Relaxed structures from a DFT study of the reaction GeH3* → GeH2* + H* (decomposition of an adsorbed fragment; the group's H moves to a surface Si atom that is two bonds from its site, and its Ge atom bonds to a surface Si atom that is bonded to its site) at two neighbouring rebonded atoms at a step's foot (Si-GeH3 and Si-H) on otherwise clean Si(001)-2×1 with rebonded SB steps

They can include metastable forms and reference structures, such as a clean host or a free molecule. Learned potentials proposed many of the starting structures, and made any amorphous part.

A slab (GeH68Si204), relaxed in r2SCAN+rVV10 with the first 128 atoms held:
273
Lattice="15.3748 0 0 0 30.7495 0 0 0 25" pbc="T T F"
H 1.922 0.789 6
H 5.766 0.789 6
H 9.609 0.789 6
H 13.453 0.789 6
H 1.922 3.055 6
H 5.766 3.055 6
H 9.609 3.055 6
H 13.453 3.055 6
H 1.922 4.633 6
H 5.766 4.633 6
H 9.609 4.633 6
H 13.453 4.633 6
H 1.922 6.899 6
H 5.766 6.899 6
H 9.609 6.899 6
H 13.453 6.899 6
H 1.922 8.476 6
H 5.766 8.476 6
H 9.609 8.476 6
H 13.453 8.476 6
H 1.922 10.742 6
H 5.766 10.742 6
H 9.609 10.742 6
H 13.453 10.742 6
H 1.922 12.32 6
H 5.766 12.32 6
H 9.609 12.32 6
H 13.453 12.32 6
H 1.922 14.586 6
H 5.766 14.586 6
H 9.609 14.586 6
H 13.453 14.586 6
H 1.922 16.164 6
H 5.766 16.164 6
H 9.609 16.164 6
H 13.453 16.164 6
H 1.922 18.43 6
H 5.766 18.43 6
H 9.609 18.43 6
H 13.453 18.43 6
H 1.922 20.007 6
H 5.766 20.007 6
H 9.609 20.007 6
H 13.453 20.007 6
H 1.922 22.273 6
H 5.766 22.273 6
H 9.609 22.273 6
H 13.453 22.273 6
H 1.922 23.851 6
H 5.766 23.851 6
H 9.609 23.851 6
H 13.453 23.851 6
H 1.922 26.117 6
H 5.766 26.117 6
H 9.609 26.117 6
H 13.453 26.117 6
H 1.922 27.695 6
H 5.766 27.695 6
H 9.609 27.695 6
H 13.453 27.695 6
H 1.922 29.961 6
H 5.766 29.961 6
H 9.609 29.961 6
H 13.453 29.961 6
Si 1.922 1.922 6.968
Si 5.766 1.922 6.968
Si 9.609 1.922 6.968
Si 13.453 1.922 6.968
Si 1.922 5.766 6.968
Si 5.766 5.766 6.968
Si 9.609 5.766 6.968
Si 13.453 5.766 6.968
Si 1.922 9.609 6.968
Si 5.766 9.609 6.968
Si 9.609 9.609 6.968
Si 13.453 9.609 6.968
Si 1.922 13.453 6.968
Si 5.766 13.453 6.968
Si 9.609 13.453 6.968
Si 13.453 13.453 6.968
Si 1.922 17.297 6.968
Si 5.766 17.297 6.968
Si 9.609 17.297 6.968
Si 13.453 17.297 6.968
Si 1.922 21.14 6.968
Si 5.766 21.14 6.968
Si 9.609 21.14 6.968
Si 13.453 21.14 6.968
Si 1.922 24.984 6.968
Si 5.766 24.984 6.968
Si 9.609 24.984 6.968
Si 13.453 24.984 6.968
Si 1.922 28.828 6.968
Si 5.766 28.828 6.968
Si 9.609 28.828 6.968
Si 13.453 28.828 6.968
Si 0 1.922 8.327
Si 3.844 1.922 8.327
Si 7.687 1.922 8.327
Si 11.531 1.922 8.327
Si 0 5.766 8.327
Si 3.844 5.766 8.327
Si 7.687 5.766 8.327
Si 11.531 5.766 8.327
Si 0 9.609 8.327
Si 3.844 9.609 8.327
Si 7.687 9.609 8.327
Si 11.531 9.609 8.327
Si 0 13.453 8.327
Si 3.844 13.453 8.327
Si 7.687 13.453 8.327
Si 11.531 13.453 8.327
Si 0 17.297 8.327
Si 3.844 17.297 8.327
Si 7.687 17.297 8.327
Si 11.531 17.297 8.327
Si 0 21.14 8.327
Si 3.844 21.14 8.327
Si 7.687 21.14 8.327
Si 11.531 21.14 8.327
Si 0 24.984 8.327
Si 3.844 24.984 8.327
Si 7.687 24.984 8.327
Si 11.531 24.984 8.327
Si 0 28.828 8.327
Si 3.844 28.828 8.327
Si 7.687 28.828 8.327
Si 11.531 28.828 8.327
Si 3.845 3.836 9.628
Si 7.688 3.845 9.612
Si 11.529 3.836 9.628
Si 0.001 3.854 9.614
Si 3.892 11.525 9.646
Si 7.673 11.525 9.628
Si 11.522 11.526 9.635
Si 15.355 11.524 9.621
Si 3.829 26.907 9.617
Si 7.637 26.922 9.617
Si 11.516 26.906 9.618
Si 15.327 26.923 9.618
Si 3.864 15.378 9.679
Si 7.661 15.376 9.681
Si 11.539 15.376 9.686
Si 15.35 15.375 9.68
Si 3.877 19.22 9.71
Si 7.661 19.222 9.715
Si 11.574 19.223 9.702
Si 15.355 19.222 9.711
Si -0.001 23.062 9.671
Si 3.886 23.065 9.665
Si 7.683 23.062 9.672
Si 11.58 23.065 9.664
Si 3.807 7.689 9.759
Si 7.685 7.701 9.767
Si 11.559 7.69 9.76
Si 15.371 7.711 9.788
Si 0.004 30.734 9.79
Si 3.847 30.722 9.784
Si 7.69 30.732 9.792
Si 11.534 30.722 9.783
Si 1.917 3.838 10.944
Si 5.776 3.796 10.937
Si 9.599 3.796 10.938
Si 13.458 3.843 10.944
Si 1.928 11.477 10.878
Si 9.581 11.477 10.926
Si 9.64 23.081 10.945
Si 1.887 26.932 10.886
Si 9.571 26.933 10.885
Si 5.808 11.559 11.028
Si 13.441 11.571 10.96
Si 1.92 15.354 10.974
Si 9.594 15.352 10.994
Si 1.931 19.211 11.015
Si 9.628 19.236 10.996
Si 1.949 23.071 10.956
Si 5.725 26.863 10.97
Si 13.415 26.867 10.97
Si 5.762 15.411 11.097
Si 13.444 15.416 11.092
Si 5.786 23.031 11.074
Si 13.481 23.033 11.075
Si 1.908 7.725 11.237
Si 5.721 7.707 11.152
Si 9.645 7.694 11.155
Si 13.457 7.748 11.237
Si 5.763 19.23 11.182
Si 13.462 19.24 11.171
Si 1.929 30.69 11.225
Si 5.762 30.678 11.225
Si 9.62 30.691 11.224
Si 13.455 30.682 11.222
Si 1.915 13.368 12.191
Si 1.919 25.037 12.206
Si 9.612 25.039 12.208
Si 9.552 13.377 12.263
Si 1.933 17.258 12.326
Si 9.617 17.295 12.307
Si 1.949 21.169 12.304
Si 9.646 21.189 12.296
Si 5.702 1.988 12.447
Si 9.676 1.994 12.45
Si 5.792 5.671 12.398
Si 9.578 5.665 12.402
Si 13.421 13.45 12.367
Si 5.791 13.468 12.42
Si 5.791 24.983 12.357
Si 13.483 24.987 12.356
Si 2.013 1.996 12.456
Si 13.366 1.994 12.451
Si 1.798 5.668 12.471
Si 13.571 5.681 12.469
Si 5.715 9.703 12.485
Si 9.625 9.698 12.46
Si 1.908 9.796 12.53
Si 13.442 9.838 12.535
Si 13.474 17.29 12.548
Si 1.844 28.633 12.539
Si 5.874 28.621 12.549
Si 9.53 28.636 12.533
Si 5.785 17.282 12.571
Si 5.758 21.195 12.557
Si 13.454 21.195 12.558
Si 13.563 28.625 12.553
Si 0.001 2.903 13.201
Si 3.806 4.734 13.181
Si 11.568 4.736 13.181
Si 3.853 27.728 13.345
Si 11.54 27.736 13.34
Si 7.687 2.596 13.537
Si 7.683 4.984 13.638
Si 3.788 13.046 13.578
Si 11.459 13.036 13.623
Si 0.036 13.065 13.572
Si 3.804 25.277 13.575
Si 11.499 25.291 13.573
Si 0.043 25.48 13.615
Si 7.724 25.507 13.61
Si 7.676 9.695 13.747
Si 11.481 10.52 13.724
Si 0 10.59 13.7
Si 3.834 10.555 13.679
Si 7.74 13.496 13.766
Si 0.112 17.176 13.827
Si 3.758 17.166 13.826
Si 7.821 17.288 13.828
Si 11.457 17.26 13.799
Si 0.117 21.278 13.788
Si 7.804 21.348 13.765
Si 3.739 21.381 13.829
Si 11.436 21.425 13.818
Si 3.854 2.52 13.862
Si 11.528 2.521 13.86
Si 15.371 5.133 13.931
Si 0.033 27.98 13.988
Si 7.72 27.994 13.986
Si 0.96 23.465 14.422
Si 8.663 23.512 14.412
Si 10.575 15.119 14.494
Si 0.758 15.036 14.736
Si 3.048 15.028 14.707
Si 3.062 19.265 14.726
Si 10.76 19.334 14.749
Si 0.793 19.237 14.826
Si 8.484 19.337 14.81
H 7.684 5.531 15.024
H 11.474 10.037 15.135
Si 8.367 15.347 15.083
Si 3.187 23.43 15.051
Si 10.892 23.46 15.067
Ge 7.702 11.569 15.179
H 6.467 11.62 16.084
H 8.949 11.573 16.069
